Simulation summary

tetragonal Li$_{3}$MnPS [P4/nmm], element: Mn by PBEsol+U+V -> mean U by linear response 5.65 eV, mean V to the ligands by linear response 0.35 eV, d share of the valence-band top by PBEsol+U+V 23 %
monoclinic B$_{2}$F$_{2}$GeO$_{3}$ [C2/m] by r2SCAN+D4 -> density 3.14 g/cm³
tetragonal ordered Rb$_{0.25}$K$_{0.75}$Cl [I4/m] by r2SCAN+rVV10 -> net moment 0.00 μB per atom
orthorhombic ScZrTaB$_{6}$ (scandium zirconium tantalum boride) [Amm2] by r2SCAN meta-GGA -> bulk modulus 252 GPa